Calculated properties

Compound	System	Theory	Remark	Result
hydrolytic cleavage of the molybdenum–oxygen bond of the MoO3 model compound MoO2(OH)-OMoO2OH by H2O in an aqueous medium	model with 3 extra explicit waters, bond hydrolysis in pure water	ωB97M-V/SMD//B3LYP-D4	this method missed its lab check; the metal has fewer neighbors than in many solids, so may react far more easily than its film; the metal may hold too few waters; ωB97M-V's barriers on metals are below measured ones; forms with a further bridge, which can be much lower, were left out	ΔG‡(25 °C, largest rise from reactants or any earlier minimum) 35.4 kJ mol⁻¹; base-10 logarithm of the per-bond Eyring rate (s⁻¹) in neat water at 25 °C 6.6
amorphous In-Ga oxide (In:Ga = 1:5)	O atom (bonded to 1 In and 2 Ga; to 1 In and 3 Ga without the defect; 2.70 Å from the defect) at an O vacancy holding two H (charge 0; as two H on metals; the missing O was bonded to 3 Ga; nearest metals Ga at 2.0 Å, Ga at 2.1 Å, Ga at 2.5 Å, Ga at 3.4 Å and In at 3.5 Å)	r2SCAN	not checked against measurements; a learned potential made the glass; with the core hole its sign may differ	initial-state oxygen 1s core-electron binding energy minus its mean value in the film without defects -0.10 eV; initial-state contribution to the O 1s binding energy shift, referenced to the same atom with no defect present -0.37 eV
reaction Al(CH2CHCH2)* → Al* + CH2CHCH2* on Al-terminated Ni2Al3(10-11)	-	harmonic transition-state theory on rev-vdW-DF2	this method missed its lab check on barriers	decadic logarithm of the forward rate coefficient in s⁻¹ at 200 °C 6.0; decadic logarithm of the forward rate coefficient in s⁻¹ at 300 °C 7.1; decadic logarithm of the forward rate coefficient in s⁻¹ at 400 °C 7.9; 300 °C reverse rate constant per site at unit coverages, log10(k/s⁻¹) 1.6
Al(acac) adsorbed on Al-terminated NiAl(100)	acac: acetylacetonate	rev-vdW-DF2	this method missed its lab check	reaction energy to form it from solid aluminum and gaseous CH4, H2O and H2 1.87 eV
monoclinic HfO2	defect pair of a Mg-for-Hf substitution and a C-for-O substitution, charge -1, spin 1/2, on the O site with 3 Hf at a mean 2.08 Å, about C1 symmetry, nucleus: Hf with 7 O at 2.03 to 2.23 Å, 3.08 Å from the atom with the most spin	HSE06	this charge is never the stable one; the isotropic part lacks core polarization	¹⁷⁷Hf principal hyperfine coupling constant (smallest in magnitude) 31.1 MHz; principal component of A(¹⁷⁷Hf) with the second-largest magnitude 31.2 MHz; principal component of A(¹⁷⁷Hf) with the largest absolute value 36.8 MHz
rhombohedral perovskite AlLaO3	Ru at an interstitial site	DD-RSH-CAM	-	d_min(Ru–O), q = 0 2.08 Å
amorphous GaZnO_x (Ga/Zn = 1/2)	O atom (neighbours Ga at 1.84 Å (which has 4 O), Zn at 1.92 Å (3 O), Zn at 1.93 Å (4 O); 2.74 Å from the defect) at an O vacancy with one H 2.1 Å away (charge 0; as H on metal; the missing O was bonded to 1 Ga and 3 Zn; the metals nearest to the vacant site are Ga at 1.7 Å, Zn at 2.1 Å, Zn at 2.4 Å, Zn at 2.4 Å and Zn at 3.3 Å)	LAK on r2SCAN geometries	a learned potential made the glass; it may ionize in a larger cell; this form is never the stable one in HSE06	s-projected atomic spin population (PAW sphere) 0.012 electrons; p contribution to the atom's net spin in its projector augmented-wave (PAW) sphere 0.047 electrons
(110) surface of silicon with one F atop every top-layer Si atom	etch step (*Si)SiF3 + Br(g) → *Si• + SiBrF3(g) (Br• breaking the last Si-Si back bond; once the site has reacted with 2 F2), surface area of 1.25 nm² per cell	HSE06-D3(BJ)//r2SCAN+rVV10	this method missed its lab check on barriers; a lower path may exist; semilocal DFT tends to lower or remove radicals' barriers; without the halogen atom's spin-orbit coupling	TS energy relative to separated reactants 0.55 eV
formation of SiH2I* and I* from SiH2I2* on the Co/Si-terminated CoSi(100) slab with CO preadsorbed at a surface density of 3.4 nm⁻²	in-plane cell area 1.17 nm²	optB88-vdW//rev-vdW-DF2	the same calculation in rev-vdW-DF2 missed its lab check on clean surfaces' barriers; an adsorbed state may be short-lived	activation barrier relative to the adsorbed reactant 0.42 eV
hydroxyl-covered (0001) face of hexagonal La2O3 with an areal density of 10.0 OH nm⁻²	reaction O-H* + InMe3 → O-InMe2* + CH4 (first ligand exchange), A = 1.20 nm² per surface cell	transition-state theory on RPBE//r2SCAN+rVV10	r2SCAN+rVV10 missed its lab check on barriers	decadic logarithm of the rate per available site in 1/s, from the gas phase over the barrier, at 1 Torr and 200 °C -7.5; decadic logarithm of the rate per available site in 1/s, from the gas phase over the barrier, at 1 Torr and 300 °C -6.4; decadic logarithm of the rate per available site in 1/s, from the gas phase over the barrier, at 1 Torr and 400 °C -5.6; lg(k/s⁻¹), adsorbed state → TS, at 100 °C -0.1; lg(k/s⁻¹), adsorbed state → TS, at 200 °C 2.5; lg(k/s⁻¹), adsorbed state → TS, at 300 °C 4.2
third transition state in the aqueous cleavage of the Si-C bond of Si(OH)F2-CH2SiH3 (a cluster model of SiC or SiCO) by two HF	3 further explicit waters, etchant at 1 mol/L, its parts already together, associative path; at this point: Si-C breaks and 3 H transfers	ωB97M-V/SMD//B3LYP-D4	-	Si-C Wiberg bond order (bond to the leaving group) 0.47; IAO-derived charge of the silicon center 1.94 e; net atomic charge of the leaving C from IAO population analysis -1.12 e
amorphous In-Ga oxide (In:Ga = 1:1)	Ga atom (bonded to 4 O; 3.04 Å from the defect) at an O vacancy holding two H (charge 0; as two H on metals; the missing O was bonded to 3 In and 1 Ga; nearest metals In at 1.9 Å, In at 2.1 Å, Ga at 2.4 Å, In at 2.5 Å and In at 3.9 Å)	LAK on r2SCAN geometries	such values missed their lab check; a learned potential made the glass	⁷¹Ga quadrupole coupling constant (C_Q) -27.7 MHz